First-principles data

formula; symmetry; case; method; Bader charge on Fe in the most stable configuration [e]; magnetic moment of the iron atom in the minimum-energy configuration [μB]; defect-induced volume change upon relaxation, lowest-energy state [Å³]; closest Fe-Mo contact in the lowest-energy structure [Å]; closest Fe-Si contact in the lowest-energy structure [Å]
trimolybdenum silicide; No. 223; Fe_i diffusion; DFT-r2SCAN; -0.68; 0; 16.5; 2.17; 2.25